Calculated properties

Task: estimate the DFT-r2SCAN result for the recoil ejection of SiBr from the surface of p(2×2)-reconstructed Si(100) slab (initially adsorbate-free, tilted dimers) with Br added at a surface density of 6.8 nm⁻² (outward momentum normal to the surface imparted to the entire SiBr moiety, attached via 3 Si–Si bonds with its Si lying 2.10 Å beneath the topmost atom, 1.18 nm² simulation cell, 0 K) (remark: Bader's method divides the host's own bonds unreliably).
Answer: net atomic charge from Bader analysis of the Si atom about to be kicked 0.59 e and average QTAIM charge of the Si atoms directly bonded to it before the impulse 0.21 e